* ScNbGe in P4/nmm: DFT (r2SCAN) lattice constant a 3.919 Å, lattice constant c 7.417 Å, density 6.138 g/cm³, mean distance to the nearest neighbour 2.797 Å, mean distance from Ge to its 9 nearest neighbours 2.814 Å
* RuPd5 in P-62m: DFT (r2SCAN) lattice constant a 4.747 Å, lattice constant c 4.514 Å, density 11.94 g/cm³, mean distance to the nearest neighbour 2.713 Å, shortest distance from Pd to its first shell of neighbours 2.687 Å, longest distance from Pd to its first shell of neighbours 2.768 Å
* AsBa2Ca4P2Sb in I4mm: DFT (r2SCAN) lattice constant a 7.261 Å, lattice constant c 14.21 Å, density 3.074 g/cm³, mean distance to the nearest neighbour 2.893 Å
* CN2Nb2W in Pm: DFT (r2SCAN) lattice constant a 2.954 Å, lattice constant b 2.865 Å, lattice constant c 7.789 Å, density 10.51 g/cm³, mean distance to the nearest neighbour 2.198 Å, mean distance from W to its 6 nearest neighbours 2.190 Å
* stannite-type copper manganese tin selenide: DFT (r2SCAN) lattice constant a 5.764 Å, lattice constant c 11.41 Å, density 5.403 g/cm³, mean distance to the nearest neighbour 2.453 Å, shortest distance from Cu to its first shell of neighbours 2.416 Å, longest distance from Cu to its first shell of neighbours 2.416 Å; vs experiment: a = 5.744, c = 11.423 Å (stannite, 300 K), density 5.43 g/cm³ (tetragonal, X-ray density)
* Cu2PdSn2 in P-6m2: DFT (r2SCAN) lattice constant a 4.437 Å, lattice constant c 5.273 Å, density 8.697 g/cm³, mean distance to the nearest neighbour 2.563 Å
* Ba2CdO6Te in R-3, +1.2% biaxial strain in the (0001) plane: DFT (r2SCAN) lattice constant a 5.997 Å, lattice constant c 14.33 Å, density 6.814 g/cm³, mean distance to the nearest neighbour 2.153 Å, shortest distance from Ba to its first shell of neighbours 2.840 Å, longest distance from Ba to its first shell of neighbours 3.168 Å
* Cd3S6SeZn4 in R3m: DFT (r2SCAN) lattice constant a 3.973 Å, lattice constant c 68.89 Å, density 4.602 g/cm³, mean distance to the nearest neighbour 2.391 Å